Ag2ScMgF7 (space group Imm2, orthorhombic) by PBEsol → calculated max. energy gap near EF 1.902 eV, calculated energy gap between occupied and unoccupied states 1.902 eV
Hf2TiCrC4 (space group C2/m), (010) surface, 6.3 Å film by PBEsol → net magnetization 0.0 μB/atom
In2Pt(1 0 1) surface (space group I4/mcm, tetragonal), 8.5 Å film by AM05 (remark: doubtful: it includes the strain energy of another functional's geometry) → γ_surf 1.0 J/m²
Zn2GeSi2O8 (space group C2/m, monoclinic) by SevenNet-l3i5 (machine-learned potential) → cell volume per atom 11 A^3/atom
AlAu6La2 (space group P-3m1, trigonal), neutral H interstitial, 27-atom cell by r2SCAN → DOS near EF (about ±0.4 eV) 0.415 states/eV per atom
A15 Mo3Ge (space group Pm-3n, cubic), Pt replacing Mo, 1 in 24 by r2SCAN+SOC → DOS near EF (about ±0.4 eV) 0.534 states/eV per atom
SnCdAg2S3Se (space group Cm, monoclinic), Cl replacing S (site 1 of 2), 8.33% Cl by SG4 → calculated max. energy gap near EF 0.308 eV, calculated energy gap between occupied and unoccupied states 0.000 eV
plutonium monoantimonide(0 0 1) surface (space group Fm-3m, cubic), 6.1 Å film by HSE06 → DOS near EF (about ±0.2 eV) 0.089 states/eV per atom, spin polarization near the Fermi level 79.77 %, largest local spin magnetic moment μ_spin 4.888 Bohr magnetons
Hg3Pb2SnCa3O6Cl6 (space group Cm, monoclinic) by r2SCAN → conduction-band effective mass 0.77 m_0
MgCd4O5 (space group I-4) by PBEsol → unit-cell edge length a 7.835 Å, c-axis length 4.982 Å, ρ 6.016 g/cm3, ⟨dNN⟩ 2.084 Å, shortest nearest-neighbor distance 1.975 Å
W3NbS4Se4 (space group P-6m2, hexagonal) by rev-vdW-DF2 → DOS near EF (about ±0.4 eV) 0.248 states/eV per atom
Zr2PtSi2Ge (space group Pmn21), (100) surface, 8.1 Å film by HSE06 → DOS near EF (about ±0.2 eV) 0.328 states/eV per atom
Al3Ga2PAs4 (space group R3m, rhombohedral) by PET-MAD-S 1.6 (machine-learned potential) → heat of formation -0.6 eV/atom
LaYRu4 (space group F-43m), neutral Y vacancy, 24-atom cell, from the pure elements by PET-OMAD-S (machine-learned potential) → formation energy E_f 3.4 eV
Pt6CrSb (space group P4/mmm, tetragonal), neutral missing Sb atom, 32-atom cell by PBEsol (remark: doubtful) → total spin magnetic moment of the cell 11.65 Bohr magnetons
Ca2Ru3CoB4 (space group P-4m2), C substituting for B (next to 4 Ru), 1 in 16 by r2SCAN → ΔE_sub 0.8 eV